{"compound": "the second intermediate in the aqueous oxidation of the Si-H bond of Si(SiH3)(OH)2-H (a cluster model of silicon) by peracetic acid", "system": "3 further explicit waters, etchant at 1 mol/L, multistep oxidation; at this point: adduct", "method": "ωB97M-V/SMD//B3LYP-D4", "Wiberg bond order between the central Si and the leaving H": 0.86, "IAO charge on the central Si atom [e]": 1.20, "leaving-hydrogen IAO charge [e]": -0.21}
{"compound": "ligand-exchange pathway from TaBr5 + AlH3 to TaHBr4 + AlH2Br in the gas phase", "method": "ωB97X-D3(BJ)", "S(TS) − ΣS(isolated starting reactants) at 298 K and 1 bar for step 2 of 2 on the singlet path [J/(mol K)]": -152.3, "ZPE contribution to ΔH‡ referenced to infinitely separated reactants (singlet channel, step 2 of 2) [kJ/mol]": 12.7}